Sn_6 on fully CH3-terminated Si(111) (one CH3 on each top Si atom) (lowest heaped or upright form) was studied in r2SCAN+rVV10, where its minimum intra-cluster Sn-Sn bond length equals 2.87 Å, its nearest-neighbor distance to a surface H atom equals 3.28 Å, its cluster charge by Bader (QTAIM) partitioning equals 0.05 e, its μ_spin(cluster), Hirshfeld equals 0.0 Bohr magnetons and its adhesion energy relative to the free cluster frozen in its supported geometry (positive = bound) equals 0.47 eV.